First-principles data

Crystal & System & Functional & Remark & Gibbs free energy of the product complex relative to the separated reactants at 25 °C [kJ mol⁻¹] \\
\hline
B-O bond-breaking reaction in wet etching of borosilicate glass (modeled as a B(OH)$_2$-OSi(OH)$_3$ cluster) by aqueous OH⁻ & 6 extra explicit H2O, [etchant] = 1 M, associative pathway & ωB97M-V/C-PCM//B3LYP-D4 & this method missed its lab check & -17.0 \\
the aqueous cleavage of the Si-N bond of SiF3-NHSi(OH)3 (a cluster model of silicon nitride) by water & 3 further explicit waters, in pure water, associative path & LC-ωPBE-D3(BJ)/SMD//B3LYP-D4 & this method missed its lab check & -51.3 \\
neutral Si–O bond hydrolysis in Si(OH)F$_2$–OSiH$_3$ (SiO$_2$ cluster model) in water & 1 additional explicit water molecule(s), neat water, associative pathway & LC-ωPBE-D3(BJ)/SMD//B3LYP-D4 & this method missed its lab check & 22.8 \\
the aqueous cleavage of the Si-P bond of SiH2(OH)-PH2 (a cluster model of phosphorus-doped silicon) by NH2O⁻ & 3 further explicit waters, etchant at 1 mol/L, associative path & LC-ωPBE-D3(BJ)/SMD//B3LYP-D4 & this method missed its lab check & -69.9 \\
reaction of H$_3$PO$_4$ with Si(OH)$_3$–OSiH$_3$ (model compound for SiO$_2$) that cleaves the Si–O linkage in aqueous solution & 1 explicit waters beyond the reactants, c(etchant) = 1 mol/L, associative & ωB97M-V/SMD//B3LYP-D4 & this method missed its lab check & 28.6 \\
the aqueous cleavage of the Si-Ge bond of Si(OH)3-GeH3 (a cluster model of SiGe) by OH⁻ with N(CH3)4⁺ & 3 further explicit waters, etchant at 1 mol/L, its parts already together, associative path & r²SCAN-D4/SMD//B3LYP-D4 & this method missed its lab check & -108.8 \\
acid (H$_3$O⁺) hydrolysis of the Sn–O bond of the Sn silicate cluster model Sn(OH)$_3$–OSi(OH)$_3$ in water & 1 M etchant, +3 explicit H2O, hydrolytic cleavage & ωB97M-V/C-PCM//B3LYP-D4 & this method missed its lab check; includes the metal's uptake of water; the metal may hold too few waters; forms with a further bridge, which can be much lower, were left out & -25.4 \\
reaction of HF with SiF$_3$–OSi(OH)$_3$ (model compound for SiO$_2$) that cleaves the Si–O linkage in aqueous solution & 2 extra explicit H2O, [etchant] = 1 M, associative pathway & LC-ωPBE-D3(BJ)/SMD//B3LYP-D4 & this method missed its lab check & 18.4 \\
aqueous Ge-O scission with F⁻ as the etching species (Ge(OH)$_3$-OGe(OH)$_3$ cluster for GeO$_2$) & 4 extra explicit H2O, [etchant] = 1 M, associative pathway & ωB97M-V/SMD//B3LYP-D4 & this method missed its lab check & -4.0 \\
the aqueous cleavage of the Si-Si bond of SiHF2-SiH3 (a cluster model of silicon) by NH2O⁻ & 3 further explicit waters, etchant at 1 mol/L, associative path & ωB97M-V/SMD//B3LYP-D4 & this method missed its lab check & -171.7 \\
aqueous cleavage of the Si-H bond of SiH2(NH2)-H (a cluster model of hydrogen-rich nitride or polysilazane) by HF & 3 extra explicit H2O, [etchant] = 1 M, associative pathway & ωB97M-V/SMD//B3LYP-D4 & this method missed its lab check & -127.3 \\
attack of aqueous OH⁻, accompanied by N(CH$_3$)$_4$⁺, that breaks the Ge–Ge bond of the Ge cluster model Ge(OH)$_3$-GeH$_3$ & extra explicit H2O: 3, etchant: 1 mol/L, preassociated, mechanism: associative & ωB97M-V/C-PCM//B3LYP-D4 & this method missed its lab check & -5.7 \\
the aqueous cleavage of the Ge-O bond of Ge(OH)3-OGe(OH)3 (a cluster model of GeO2) by H3PO4 & 1 further explicit water, etchant at 1 mol/L, associative path & LC-ωPBE-D3(BJ)/SMD//B3LYP-D4 & this method missed its lab check & 6.9 \\
reaction of HF with SiF$_3$–OSiH$_3$ (model compound for SiO$_2$) that cleaves the Si–O linkage in aqueous solution & 2 extra explicit H2O, [etchant] = 1 M, associative pathway & LC-ωPBE-D3(BJ)/SMD//B3LYP-D4 & this method missed its lab check & 15.2 \\
zirconium silicate model compound SiF$_3$-OZr(OH)$_3$ undergoing H$_3$PO$_4$-facilitated Si–O hydrolysis in water & 3 extra explicit H2O, [etchant] = 1 M, associative pathway & r²SCAN-D4/SMD//B3LYP-D4 & this method missed its lab check; includes the metal's uptake of water; the metal may hold too few waters; forms with a further bridge, which can be much lower, were left out & -44.3 \\
reaction of H$_3$PO$_4$ with Si(OSiH$_3$)(OH)$_2$–OSiH$_3$ (model compound for SiO$_2$) that cleaves the Si–O linkage in aqueous solution & 6 extra explicit H2O, [etchant] = 1 M, associative pathway & r²SCAN-D4/SMD//B3LYP-D4 & this method missed its lab check & 28.9 \\